First-principles data

We ran r²SCAN on C incorporated on the N sublattice (site 1 of 4) in GaAl2N2P (P3m1) (C doping level: 25%) and found that its unit cell dimension a is 3.331 angstrom, its unit-cell parameter c is 16.88 angstrom, its average distance from the dopant site to its 4 nearest neighbors is 1.977 angstrom and its relative change in volume per atom is 0.075 %. When Sn incorporated on the In sublattice in ScIr2In (Fm-3m) (substitution level 1/8) is calculated with HSE06, the substitutional energy is 0.2 eV. When a two-dimensional (2D) nanosheet of AuInTe2 (Pccm) (4-layer-thick film) is calculated with HISS, the theoretical smallest valence-to-conduction band gap at the same k-point is 2.184 eV. When the (100) facet of ordered In0.5Ga0.25Al0.25Te (I-42m) (8.3 Å thick layer) is calculated with HISS, the theoretical smallest valence-to-conduction band gap at the same k-point is 1.138 eV. We ran r²SCAN on ScVB4 (P6/mmm) and found that its DOS within ~0.2 eV of EF is 0.196 states/eV per atom. When gamma-Ti3O5 is calculated with PBEsol+DMFT, the max. long-lived d moment (PM state) is 0.422 Bohr magnetons and the largest equal-time local magnetic moment of any d shell is 1.336 Bohr magnetons. We ran LDA on the (001) facet of Mo (Pm-3n) (8.1 Å thick layer) and found that its vacuum work function is 4.5 eV. Experiment gives Mo (Im-3m) a work function of 4.5 eV (single crystal, (001) face, thermionic emission). We ran r²SCAN on GaBPSb (P3m1) and found that its unit cell dimension a is 3.755 angstrom and its unit-cell parameter c is 6.291 angstrom.